Simulation summary

[HSE06] Ir4Ga4AlB (#12): DOS near E_F (about ±0.2 eV) = 0.232 states/eV per atom
[r2SCAN+D3(BJ)] Zr3S2Se4 (#164): heat of formation = -1.67 eV per atom
[r2SCAN+D3(BJ)] ordered WTiS3.5Se0.5 (#156), under biaxial strain of +1.5% in the (0001) plane: a-axis length = 3.303 angstrom, c lattice constant = 24.50 angstrom, density ρ = 5.501 g/cm^3, average nearest-neighbor distance ⟨d_NN⟩ = 2.436 angstrom, distance from tungsten to the closest atom in its first coordination shell = 2.436 angstrom, distance from tungsten to the furthest atom in its first coordination sphere = 2.436 angstrom
[PBEsol] Zr2RuPd (#225): C44 = 53.39 GPa, ν_H = 0.408, longitudinal wave velocity of the polycrystalline aggregate = 4.877 km s⁻¹, isotropic aggregate V_S = 1.919 km s⁻¹, Debye temperature Θ_D from the average sound velocity = 249.4 K
[r2SCAN] SnGe8Pb3 (Pmm2) (remark: without LO-TO splitting): maximum zone-center phonon frequency (no LO-TO splitting) = 254 cm⁻¹
[PET-OMAD-S (machine-learned potential)] ordered Ga0.625Al0.375Sb0.25As0.75 (#38): cell volume per atom = 24.2 Å³/atom
[PET-OMAD-S (machine-learned potential)] Ta2Cu2In (#139) (remark: without LO-TO splitting): maximum zone-center phonon frequency (no LO-TO splitting) = 167 cm⁻¹
[PBEsol] Ta5V (#164) (remark: without LO-TO splitting): maximum zone-center phonon frequency (no LO-TO splitting) = 195 cm⁻¹
[PET-OMAD-S (machine-learned potential)] CaCd5 (P6/mmm): cell volume per atom = 23.2 Å³/atom
[r2SCAN+rVV10] TlPbFCl2 (#11): lowest zone-centre optic mode frequency (negative when imaginary) = 23.04 cm⁻¹
[PBEsol] Rh4Co (#87): bulk elastic modulus = 271 GPa
[PBEsol] Hf2HgI2Br2 (#12), lattice fixed to that of Ti2HgI2Br2 (remark: without LO-TO splitting): maximum zone-center phonon frequency (no LO-TO splitting) = 201 cm⁻¹
[HSE12s] GeSi10C (#156), -3% biaxial (0001) strain at constant perpendicular cell length: calculated lowest direct bandgap = 0.150 eV, energy difference ΔE with respect to the unstrained lattice = 28.00 meV atom⁻¹, average of the two in-plane principal stresses (tension taken as positive) = -8.556 GPa
[PBEsol+D3] InAl5AsSb5 (P3m1), +1.5% biaxial strain in the (11-20) plane: calculated band gap = 0.30 eV
[HSE06] Si7Ge9 (P3m1), +0.8% uniaxial strain along [0001]: calculated band gap = 0.74 eV
[PBEsol] LaSrSb2As2 (Amm2): heat of formation = -0.89 eV per atom